HSE06 gives Si3As4Te3 (space group R3m, #160) a theoretical band-gap energy of 1.4 eV.
r²SCAN gives GdNb2Mo2H5 (space group I4/mmm, #139) a bulk modulus B0 of 161 GPa.
HSE06 predicts that Pt2SeI2 (space group I-4m2, #119) has a theoretical band-gap energy of 1.0 eV.
r²SCAN+U predicts that LiMn2O4 (space group Imma, #74) has a highest magnetic moment on any atom of 3.33 Bohr magnetons, a magnetic polarization J of 0.00 T and a lowest energy among non-FM spin configurations, referenced to FM of -10 meV per magnetic atom.
r²SCAN predicts that MoSeI (space group F-43m, #216) has a volumetric mass density of 6.70 g/cm³, a decomposition energy (negative if stable) of 19 meV per atom and a cohesive energy Ec of 3.73 eV atom⁻¹.
r²SCAN predicts that Zr3Nb11C4 (space group P4mm, #99) has a magnetic moment of 0.0 μB per atom.
PBE gives SrLaRh (space group Pnma) a magnetic moment of 0.0 μB per atom.
r²SCAN+rVV10 gives BaLu2O4 (space group Fd-3m, #227) a modulus of elasticity in shear of 33.1 GPa and an elastic modulus (E) of 91.1 GPa.